First-principles data

LAK on r2SCAN geometries predicts that an In atom (bonded to 6 O; 3.90 Å from the defect) at an O vacancy holding one H (charge +1; as H on metal; the missing O was bonded to 3 In and 1 Ga; nearest metals Ga at 1.9 Å, In at 2.2 Å, In at 2.3 Å, In at 2.7 Å and Zn at 3.0 Å) in a-In–Ga–Zn–O with cation ratio In:Ga:Zn = 3:1:2 (remark: such values missed their lab check, which had only other elements; a learned potential made the glass) has a ¹¹⁵In C_Q of -307 MHz.